| formula | symmetry | case | method | remark | result | lab value |
|---|---|---|---|---|---|---|
| hexagonal MoPI | P63mc | 2D sheet, 2 monolayers | rev-vdW-DF2 | - | cleavage energy E_cl 1.01 J/m^2 | - |
| alpha-ThSi2-type LaSi2 | I41/amd | - | r2SCAN+SOC | - | N(E) within ~0.2 eV of E_F 0.476 states/eV per atom | - |
| tetragonal B2Te5 | I4/m | - | PBE | - | cell length a 7.982 angstrom; unit cell dimension c 6.162 angstrom | - |
| rhombohedral GeBi2Te4 | R3m | - | rVV10 | - | cell length a 4.422 angstrom; unit cell dimension c 42.33 angstrom; density 6.957 g/cm3; mean NN distance 3.076 angstrom; average interlayer spacing 14.11 angstrom | GeBi2Te4 (trigonal, R-3m): density = 7.512 g/cm³ (calculated from X-ray cell) |
| cubic Cd4Te3Se | P-43m | - | PBEsol | - | effective mass of electrons 0.05 m_e | - |
| ilmenite-type LiNbO3 | R-3 | (0001) slab, film 18.9 angstroms in thickness | optB88-vdW | - | EA 3.00 eV | LiNbO3 (R3c): electron affinity = 1.5 eV |
| YbTe | Fm-3m | (001) surface, 9.3 Å film | r2SCAN | 4f levels left out | EA 2.78 eV | - |
| orthorhombic W2MoSi6 | Fmmm | - | SevenNet-0 (machine-learned potential) | without LO-TO splitting | maximum zone-center phonon frequency (no LO-TO splitting) 352 cm^-1 | - |